| Formula | Space group | Method | Remark | Result | lab value |
|---|---|---|---|---|---|
| In(110) [I4/mmm] on top of SnO$_2$(100) [P4$_2$/mnm], lattice match 4 | - | r2SCAN+rVV10 | - | shortest film–substrate distance 2.16 Å; interfacial dipole shift -1.82 eV | - |
| Al$_3$Pt/a-HfSiO$_4$ stack | - | r2SCAN with HSE06 band edges | a learned potential made the glass; doubtful | p-type SBH 4.78 eV | - |
| CsPbBr$_3$(010) [Pnma] covered by CuAlO$_2$(01$\bar{1}$2) [R$\bar{3}$m] | - | r2SCAN+rVV10 with HSE06 band edges | - | valence-band edge of CuAlO$_2$ above that of CsPbBr$_3$ -0.607 eV; conduction-band edge of CuAlO$_2$ above that of CsPbBr$_3$ 1.22 eV | - |
| Dy$_2$O$_3$(110) [Ia$\bar{3}$] covered by InP(110) [F$\bar{4}$3m] | - | r2SCAN+rVV10 with HSE06 band edges | 4f levels left out | valence-band edge of InP above that of Dy$_2$O$_3$ 1.89 eV; conduction-band edge of InP above that of Dy$_2$O$_3$ -2.22 eV | - |
| SnO$_2$(100) [P4$_2$/mnm] on top of TeO$_3$(10$\bar{1}$1) [R$\bar{3}$c] | - | r2SCAN+rVV10 | - | work of separation W$_{sep}$ 2.20 J m-2; shortest film–substrate distance 1.99 Å; interfacial dipole shift -1.21 eV | - |
| PdCoO$_2$/InGaP$_2$(001) interface | - | r2SCAN with HSE06 band edges | this method failed a lab check: a barrier's change between two contacts on one III–V crystal; this method failed a lab check: a barrier's change between two nitrides or other such compounds on Si or Ge | n-type SBH 0.176 eV; p-type SBH 1.56 eV | - |
| BaTiO$_3$(11$\bar{2}$0) [R3m] covered by SnS(100) [Pnma] | - | r2SCAN+rVV10 with HSE06 band edges | - | valence-band edge of SnS above that of BaTiO$_3$ 2.95 eV; conduction-band edge of SnS above that of BaTiO$_3$ 0.515 eV | - |
| LaTaO$_4$(100) [P2$_1$/c] covered by NaCl(110) [Fm$\bar{3}$m] | - | r2SCAN+rVV10 with HSE06 band edges | - | valence-band edge of NaCl above that of LaTaO$_4$ -0.348 eV; conduction-band edge of NaCl above that of LaTaO$_4$ 1.34 eV | - |
| tetragonal HfTi$_2$In | P4/mmm, #123 | r²SCAN | - | largest atomic magnetic moment 0.87 μ_B; spontaneous magnetization 0.00 T; magnitude of the spin polarization at the Fermi level 0.00 %; magnetic energy difference ΔE = E$_{other}$ − E$_{FM}$ (lowest-energy other order) -54 meV per magnetic atom | - |
| WTe$_2$(001) [Pmn2$_1$] on top of PtAs$_2$(100) [Pa$\bar{3}$] | - | r2SCAN+rVV10 | - | shortest film–substrate distance 3.05 Å; interfacial dipole shift -0.433 eV | - |
| hexagonal Y$_5$C$_2$Te$_3$ | P$\bar{6}$m2, #187 | r2SCAN+rVV10 | - | formation energy -1.2 eV per atom | - |
| P4/nmm NdOCl(001) on F-43m GaAs(100) | - | r2SCAN+rVV10 with HSE06 band edges | 4f levels left out | valence-band edge of NdOCl above that of GaAs -3.22 eV; conduction-band edge of NdOCl above that of GaAs 1.41 eV | - |
| Cm ScAl3N4(010) [wurtzite (11-20)] on P63mc ZnO(11-20) | - | r2SCAN+rVV10 | - | work of separation W$_{sep}$ 3.71 J m-2; shortest film–substrate distance 1.84 Å; interfacial dipole shift -0.832 eV | - |
| TiN(100) [Fm$\bar{3}$m]/BeO(10$\bar{1}$0) [P6$_3$mc] | - | r2SCAN+rVV10 with HSE06 band edges | this method failed a lab check: a barrier's change between two metals on one substrate | n-type SBH 4.41 eV; p-type SBH 5.19 eV | - |
| Rh(110) [Fm$\bar{3}$m]/AlGaN$_2$(100) [Pmc2$_1$] [wurtzite (11-20)], lattice match 2 | - | r2SCAN+rVV10 with HSE06 band edges | this method failed a lab check: a barrier's change between two metals on one substrate | n-type SBH 2.29 eV; p-type SBH 2.10 eV | - |
| In$_{0.375}$Ga$_{0.625}$As$_{0.8125}$P$_{0.1875}$/Al$_{0.8125}$Ga$_{0.1875}$As$_{0.75}$P$_{0.25}$, (001) orientation, at the in-plane lattice constant of GaAs | - | HSE06+SOC | - | conduction-band edge of Al$_{0.8125}$Ga$_{0.1875}$As$_{0.75}$P$_{0.25}$ above that of In$_{0.375}$Ga$_{0.625}$As$_{0.8125}$P$_{0.1875}$ 0.307 eV; valence-band edge of In$_{0.375}$Ga$_{0.625}$As$_{0.8125}$P$_{0.1875}$ above that of Al$_{0.8125}$Ga$_{0.1875}$As$_{0.75}$P$_{0.25}$ 0.588 eV; theoretical band gap E$_g$ of In$_{0.375}$Ga$_{0.625}$As$_{0.8125}$P$_{0.1875}$ 1.04 eV; theoretical band gap E$_g$ of Al$_{0.8125}$Ga$_{0.1875}$As$_{0.75}$P$_{0.25}$ 1.93 eV | - |
| Fm-3m PbF2(111) on F-43m GaAs(111)B, fit 2 | - | r2SCAN+rVV10 with HSE06 band edges | - | valence-band edge of PbF$_2$ above that of GaAs -3.79 eV; conduction-band edge of PbF$_2$ above that of GaAs 0.328 eV | - |
| ThP(100) [Fm$\bar{3}$m] on top of Si(100) [Fd$\bar{3}$m] | - | r2SCAN+rVV10 | - | shortest film–substrate distance 2.36 Å; interfacial dipole shift -1.66 eV | - |
| P-4m2 InGaAs2(100) [zincblende (110)] on F-43m InAs(110) | - | r2SCAN+rVV10 with HSE06 band edges | - | valence-band edge of InGaAs$_2$ above that of InAs 0.0614 eV; conduction-band edge of InGaAs$_2$ above that of InAs 0.330 eV | - |
| NiWO$_4$(120) [P2/c] on top of HfZrO$_4$(001) [P$\bar{1}$] [baddeleyite (001)] | - | r2SCAN+rVV10 | - | work of separation W$_{sep}$ 1.34 J m-2; shortest film–substrate distance 1.96 Å; interfacial dipole shift 0.460 eV | - |
| TaS$_2$(0001) [P6$_3$/mmc] on top of Ti$_2$InN(0001) [P6$_3$/mmc], lattice match 3 | - | r2SCAN+rVV10 | - | work of separation W$_{sep}$ 3.43 J m-2; shortest film–substrate distance 2.34 Å; contact potential difference Φ(TaS$_2$) − Φ(Ti$_2$InN) 1.15 eV | - |
| MoB$_2$(01$\bar{1}$2) [R$\bar{3}$m] on top of InN(0001)B [P6$_3$mc], lattice match 3 | - | r2SCAN+rVV10 | this method failed a lab check: work of separation | work of separation W$_{sep}$ 3.52 J m-2 | - |
| Cu(110) [Fm$\bar{3}$m] on top of SrO(100) [Fm$\bar{3}$m], lattice match 2 | - | r2SCAN+rVV10 | this method failed a lab check: work of separation | work of separation W$_{sep}$ 1.42 J m-2 | - |
| orthorhombic Pd$_4$P | Cmmm, #65 | r²SCAN | - | calculated density 10.09 g/cm^3; energy above the convex hull of competing phases -1 meV/atom; cohesive energy 4.38 eV per atom; total density of states (TDOS) at E$_F$ 0.39 per eV per atom | Pd4P (amorphous): density 10.22 g/cm³ |